Calculated properties

r2SCAN meta-GGA predicts that CsPuTaO6 [Imma] has an energy separation to the next valence band of the same spin of 0.00 eV.
r2SCAN+rVV10 gives Cs2TcBr5F [I4mm] an energy separation to the next valence band of the same spin of 0.00 eV.